Computed values

Q: What does r²SCAN give for Ca<sub>3</sub>AlGe<sub>2</sub> (Pnma, No. 62)?
A: The V/N is 26 A^3/atom.

Q: What does r²SCAN give for NiPtP4 (Pna21)?
A: The V/N is 15 A^3/atom.

Task: estimate the r²SCAN result for Zr<sub>6</sub>Pd<sub>2</sub>Zn (I4/mmm, No. 139).
Answer: V/N 20 A^3/atom

Q: What does r2SCAN+rVV10 give for ZnIn2SnN4 (Pc)?
A: The V/N is 14 A^3/atom.

Q: What does r2SCAN+rVV10 give for Zn<sub>2</sub>VO<sub>3</sub>(AsO<sub>4</sub>) (P-3, No. 147) (spin-unpolarized)?
A: The V/N is 11 A^3/atom.

Q: What does r²SCAN give for Bi10Ge4O23 (P1)?
A: The V/N is 15 A^3/atom.

Task: estimate the r2SCAN+rVV10 result for GaClF<sub>2</sub> (P2<sub>1</sub>/c, No. 14).
Answer: V/N 17 A^3/atom

Q: What does r²SCAN give for DyPaO<sub>4</sub> (P4<sub>2</sub>/mmc, No. 131)?
A: The V/N is 13 A^3/atom.

Q: What does r²SCAN give for Y<sub>7</sub>Ir<sub>6</sub> (R-3m, No. 166) (spin-unpolarized)?
A: The V/N is 21 A^3/atom.

Task: estimate the r²SCAN result for Pd<sub>5</sub>Cu<sub>2</sub>In (P4/mmm, No. 123).
Answer: V/N 15 A^3/atom

Task: estimate the HSE06 result for CsAlSb<sub>4</sub> (Pnma, No. 62).
Answer: V/N 36 A^3/atom

Task: estimate the r2SCAN+rVV10 result for AgCoSbTe3 (P21).
Answer: V/N 24 A^3/atom